Within rev-vdW-DF2, an ordered monolayer of the alcohol C8H18O (R-OH → RO* + ½ H2, R = octyl) on bare (110)-oriented RuAl surface (5.32 molecules per nm², 2 per cell) (remark: r2SCAN+rVV10's magnetism here may be an artefact) is found to have a number of gauche defects in the chains of 0 per cell, an average number of bonds to the surface of 3 per molecule, a mean bond length between adsorbate O and surface Al of 1.98 Å and a mean bond length between adsorbate O and surface Ru of 2.48 Å.
An ordered monolayer of the sulfonic acid C8H18O3S (R-SO3H → RSO3* + ½ H2, R = octyl) on pristine (111) facet of Ni (4.81 molecules per nm², 1 per cell) was studied in rev-vdW-DF2, where its number of gauche defects in the chains equals 0 per cell, its average number of bonds to the surface equals 2 per molecule and its mean bond length between adsorbate O and surface Ni equals 1.96 Å.
Within rev-vdW-DF2, an ordered monolayer of the carboxylic acid C11H5F17O2 (R-COOH → RCOO* + ½ H2, R = 1H,1H,2H,2H-perfluorodecyl) on pristine (111) facet of Au (2.75 molecules per nm², 1 per cell) (remark: without the herringbone reconstruction) is found to have a number of gauche defects in the chains of 0 per cell, an average number of bonds to the surface of 2 per molecule and a mean bond length between adsorbate O and surface Au of 2.25 Å.
An ordered monolayer of the carboxylic acid C9H18O2 (R-COOH → RCOO* + H*, R = octyl, H* on a surface anion) on bare AlN(10-10) (2.59 molecules per nm², 2 per cell) was studied in rev-vdW-DF2, where its number of gauche defects in the chains equals 0 per cell, its average number of bonds to the surface equals 2 per molecule and its mean bond length between adsorbate O and surface Al equals 1.88 Å.